Computed values

| compound | functional | remark | atomic volume [Å^3/atom] |
|---|---|---|---|
| L10 CuNi | LDA | doubtful | 10.4 |